compound & case & theory & remark & shortest Si-Ni bond distance [Å] & longest Si-Ni bond distance [Å] & Si-Si bond distance [Å] & Si–Si(adsorbate) bond length [Å] \\
\hline
bare NiSi (010) substrate (Pnma axes, b < a, c) & surface Si atom (bonded to 4 Ni and Si, and to Si of the adsorbate; 0.1 Å above the adsorbate-free surface's top heavy atom) beside reacted SiH3Cl (split into SiH3 (on Ni and Si) and Cl (on Si)), at a coverage of 0.89/nm² & r²SCAN+rVV10 & the thin slab distorts; the surface is metastable, as it has a lower form; other products may be lower & 2.28 & 2.64 & 2.48 & 2.34 \\